First-principles data

| Formula | Symmetry | Theory | Result | experiment |
|---|---|---|---|---|
| Sr3CoON2 | P4/mmm | r²SCAN shifted to the HSE06 gap | refractive index at long wavelengths 2.25; electronic permittivity 5.04; refractive index at 589 nm 2.42; birefringence at long wavelengths 0.200; birefringence at 589 nm 0.211; onset of direct absorption at 1 per μm 2.73 eV | - |
| CsCl3 | #62 | r²SCAN+rVV10 shifted to the HSE06 gap | refractive index at long wavelengths 1.89; electronic permittivity 3.57; refractive index at 589 nm 1.97; birefringence at long wavelengths 0.456; birefringence at 589 nm 0.555; Abbe number 14 | - |
| ZrSc3Ag3Te8 | #166 | r²SCAN+rVV10 shifted to the HSE06 gap | refractive index at long wavelengths 3.49; electronic permittivity 12.2; refractive index at 589 nm 3.92; birefringence at long wavelengths 0.360; birefringence at 589 nm 0.140; onset of direct absorption at 1 per μm 0.98 eV | - |
| Ba2La2MgTi3O12 | R-3m | r²SCAN shifted to the HSE06 gap | refractive index at long wavelengths 2.21; electronic permittivity 4.87; refractive index at 589 nm 2.28; birefringence at long wavelengths 0.024; birefringence at 589 nm 0.026; Abbe number 24 | - |
| Rb2Mn2C12O12·2H2O | #14 | r²SCAN+rVV10 shifted to the HSE06 gap | refractive index at long wavelengths 1.75; electronic permittivity 3.08; refractive index at 589 nm 1.79; birefringence at long wavelengths 0.065; birefringence at 589 nm 0.073; Abbe number 26 | - |
| TaMnO5 | #62 | r²SCAN+U shifted to the HSE06 gap | refractive index at long wavelengths 2.17; electronic permittivity 4.73; refractive index at 589 nm 2.32; birefringence at long wavelengths 0.055; birefringence at 589 nm 0.079; Abbe number 8.7 | - |
| Sc2TeO6 | #136 | r²SCAN shifted to the HSE06 gap | refractive index at long wavelengths 1.95; electronic permittivity 3.79; refractive index at 589 nm 1.98; birefringence at long wavelengths 0.099; birefringence at 589 nm 0.103; Abbe number 41 | - |
| Li2BaPH | Cmcm | r²SCAN shifted to the HSE06 gap | refractive index at long wavelengths 2.55; electronic permittivity 6.52; refractive index at 589 nm 2.90; birefringence at long wavelengths 0.230; birefringence at 589 nm 0.249; onset of direct absorption at 1 per μm 2.29 eV | - |
| GaIn2TlBr4 | #10 | r²SCAN+rVV10 shifted to the HSE06 gap | refractive index at long wavelengths 2.41; electronic permittivity 5.79; refractive index at 589 nm 2.73; birefringence at long wavelengths 0.004; birefringence at 589 nm 0.017; onset of direct absorption at 1 per μm 1.93 eV | - |
| BaBe2P2O8 | #164 | r²SCAN shifted to the HSE06 gap | refractive index at long wavelengths 1.59; electronic permittivity 2.52; refractive index at 589 nm 1.60; birefringence at long wavelengths 0.013; birefringence at 589 nm 0.013; Abbe number 85 | BaBe2P2O8 (minjiangite, P6/mmm): refractive index 1.602 (single crystal, at 589 nm, along c) |
| TlCs2IBr2 | #139 | r²SCAN+rVV10 shifted to the HSE06 gap | refractive index at long wavelengths 1.87; electronic permittivity 3.49; refractive index at 589 nm 1.94; birefringence at long wavelengths 0.070; birefringence at 589 nm 0.102; Abbe number 16 | - |
| Na3MgRu2O6 | P-1 | r²SCAN shifted to the HSE06 gap | refractive index at long wavelengths 2.72; electronic permittivity 7.40; refractive index at 589 nm 2.12; birefringence at long wavelengths 1.362; birefringence at 589 nm 0.447; onset of direct absorption at 1 per μm 1.43 eV | - |